Calculated properties

* ordered SnSe0.5Te0.5, sheet, +1% biaxial strain in its plane: DFT (PBE) (remark: doubtful: the k-points may have missed a band edge, or a crossing of bands) m_e* 0.11 mₑ
* h-boron nitride, +3% uniaxial strain along [11-20]: rev-vdW-DF2 lowest Γ-point phonon frequency excluding acoustic modes (imaginary reported as negative) 35.70 cm⁻¹
* gamma-copper(I) bromide [F-43m, No. 216], +2% biaxial strain in the (111) plane, other dimensions held: GFN1-xTB (tight binding) m_e* 0.34 mₑ; vs lab value: unstrained CuBr (cubic (Td), F-43m): electron mass 0.25 m_e (single crystal)
* GeO7SiY2 [Cm, No. 8], +1% biaxial strain in the (010) plane, other dimensions held: DFT (PBE) (remark: doubtful) hole eff. mass (directional harmonic avg.) 3.008 mₑ